DFT results

r2SCAN run on HfPdAu2 (Pmmn), (001)-oriented surface finished: γ_surf = 1.5 J/m^2
r2SCAN run on LaNi2Si (Cmcm), (170)-oriented surface, NSP calculation finished: γ_surf = 1.3 J/m^2
r2SCAN run on CoIr (I41/amd), (213)-oriented surface finished: γ_surf = 2.4 J/m^2
r2SCAN run on NaLi6Au5 (Immm), (123)-oriented surface finished: γ_surf = 0.6 J/m^2
r2SCAN run on Ba2WO3F4 (Cc), (001)-oriented surface finished: γ_surf = 0.5 J/m^2
r2SCAN run on Mn5Co3 (Cmmm), (010)-oriented surface finished: γ_surf = 2.2 J/m^2
r2SCAN run on Sc2Mo (Cmcm), (001)-oriented surface finished: γ_surf = 0.8 J/m^2
r²SCAN+rVV10 run on Sc6Ru7Al16 (Fm-3m), (211)-oriented surface finished: γ_surf = 2.1 J/m^2
RPBE run on Pd5Se4 (P21/c), (001)-oriented surface finished: γ_surf = 0.3 J/m^2
r2SCAN run on LiCu6Au12 (R-3), (21-31) surface finished: γ_surf = 1.1 J/m^2
r²SCAN+rVV10 run on Ag2HgSiTe4 (I-4), (103)-oriented surface finished: γ_surf = 0.4 J/m^2
r2SCAN run on La3Au3Bi4 (I-43d), (111)-oriented surface finished: γ_surf = 0.9 J/m^2